First-principles data

| compound | space group | method | result |
|---|---|---|---|
| Sc2Zn5Ba3O11 | F-43m | r²SCAN | mean atoms-in-molecules (AIM) basin volume for Ba 23.6 Å3; mean atoms-in-molecules (AIM) basin volume for Zn 10.2 Å3; mean atoms-in-molecules (AIM) basin volume for Sc 8.4 Å3; mean atoms-in-molecules (AIM) basin volume for O 13.9 Å3 |
| Am(BF4)2 | C2/m | r²SCAN | magnetic moment 0.64 Bohr magnetons per atom |
| Mg4Rh2PdAg | R-3m | r²SCAN | bare intraband plasma frequency ħω_p 5.55 eV; lowest plasmon energy 13.84 eV; −Re(ε)/Im(ε) at a wavelength of 633 nm 0.50; solar absorptance α_s (opaque) 35 %; luminous transmittance of a 10 nm thick film 33 %; hyperbolic bandwidth 0.00 eV |
| SnIn3Cu | C2/m | r²SCAN | hyperbolic bandwidth 0.00 eV; mean ε2 over 800–2500 nm (interband only, no Drude term) 79 |
| AlRa3O5 | I4/mcm | r²SCAN | volume per atom 18.3 Å³ per atom |
| C10H12Br4O | P2_1 | r²SCAN+rVV10 | shortest H–O distance 0.97 angstrom; shortest C–H distance 1.08 angstrom; shortest C–C distance 1.33 angstrom; shortest C–O distance 1.39 angstrom; shortest C–Br distance 1.89 angstrom |
| C24H20BNa | I-42m | r²SCAN+rVV10 | energy separation between the two highest valence bands 0.00 eV |
| Al7Cu2Y2Ce | R-3m | r²SCAN | enthalpy of formation -0.54 eV/atom |
| Ag2FeSc8 | C2/m | r²SCAN | largest sphere-integrated spin magnetisation 1.22 μB |
| Sn3Mg6Ba2 | P-62m | r²SCAN | interstitial electron count per f.u. 1.17 |
| PbNa4Cl6 | Cmcm | r²SCAN shifted to the HSE06 gap with spin–orbit coupling | refractive index n (λ → ∞) 1.78; optical dielectric constant 3.17; index of refraction n for 589 nm light 1.83; Δn(λ → ∞) 0.062; birefringence Δn at 589 nm 0.069; Abbe number V_d 24 |
| ReGdB4 | Pbam | r²SCAN | Gd 5d orbital occupancy per atom 2.1; occupied Gd 5d band center relative to the Fermi level -4.30 eV; Gd 4f orbital occupancy per atom 7.1; occupied Gd 4f band center relative to the Fermi level -4.66 eV; Re 5d orbital occupancy per atom 5.7; occupied Re 5d band center relative to the Fermi level -3.63 eV |
| ZnAgSb | Aem2 | r²SCAN | enthalpy of formation 0.01 eV/atom |
| SnMgCa | Pnma | r²SCAN | density of states at the Fermi energy including spin-orbit interaction 0.05 per eV per atom |
| Cs2KMn3F12 | C2/c | r²SCAN+U | Pugh's ductility index (B/G) 1.74; longitudinal sound velocity 3.80 km/s; speed of sound (transverse waves) 2.17 km/s; mean sound speed 2.41 km/s; Debye temperature (Θ_D) 281 K; minimum phonon thermal conductivity 0.69 W/m·K |
| ReK2CsO4 | I-4 | r²SCAN shifted to the HSE06 gap | refractive index n (λ → ∞) 1.85; optical dielectric constant 3.41; index of refraction n for 589 nm light 1.90; Δn(λ → ∞) 0.093; birefringence Δn at 589 nm 0.091; Abbe number V_d 20 |